crystal & space group & method & remark & result \\
\hline
BaB5O7F3 & Cmc21 & HSE06 & - & optical permittivity ε_opt 2.28; refr. index 1.51; birefringence 0.109; electronic zero-frequency reflectivity R(0) 0.041; αe 13.6 Å³ per formula unit \\
Ga2Se5 (gallium selenide) & C2/m & r²SCAN and r²SCAN+rVV10 & has imaginary modes & optical permittivity ε_opt 8.96; refr. index 2.99; birefringence 1.169; electronic zero-frequency reflectivity R(0) 0.249; αe 30.2 Å³ per formula unit; highest polar LO phonon frequency 306 cm-1 \\